DFT results

indium gallium oxide (amorphous, 1 In per 1 Ga), O atom (bonded to 2 In and 2 Ga at 1.88 to 2.38 Å), defect-free quenched configuration #5 by LAK on r²SCAN geometries (remark: such values missed their lab check; a learned potential made the glass; the sign means little, as η is near 1) → C_Q (e²qQ/h) of ¹⁷O 2.90 MHz